Computed values

hexagonal germanium(IV) oxide, yttrium on the germanium site (Y_Ge)
functional: r2SCAN
minimum Y–O interatomic distance in charge state +3: 2.02 Å
distance of the Y atom from the lattice site, charge +3: 2.00 Å
minimum Y–O interatomic distance in charge state +1: 2.09 Å
distance of the Y atom from the lattice site, charge +1: 1.52 Å
minimum Y–O interatomic distance in charge state 0: 2.08 Å
distance of the Y atom from the lattice site, charge 0: 0.71 Å

monoclinic zirconium(IV) oxide, yttrium on the zirconium site (Y_Zr)
functional: HSE06
remark: this charge state isn't settled
minimum Y–O interatomic distance in charge state +1: 2.18 Å
distance of the Y atom from the lattice site, charge +1: 0.19 Å
minimum Y–O interatomic distance in charge state -1: 2.18 Å
distance of the Y atom from the lattice site, charge -1: 0.04 Å

cuprite red copper oxide, yttrium on the copper site (Y_Cu)
functional: DD-RSH-CAM
remark: this charge state isn't settled
minimum Y–O interatomic distance in charge state +2: 2.14 Å
distance of the Y atom from the lattice site, charge +2: 1.15 Å
minimum Y–O interatomic distance in charge state +1: 2.13 Å
distance of the Y atom from the lattice site, charge +1: 1.03 Å

ferroelectric lithium metaniobate, yttrium on the niobium site (Y_Nb)
functional: r2SCAN
minimum Y–O interatomic distance in charge state +4: 2.10 Å
distance of the Y atom from the lattice site, charge +4: 0.30 Å
minimum Y–O interatomic distance in charge state +2: 2.12 Å
distance of the Y atom from the lattice site, charge +2: 0.21 Å
minimum Y–O interatomic distance in charge state -1: 2.13 Å
distance of the Y atom from the lattice site, charge -1: 0.06 Å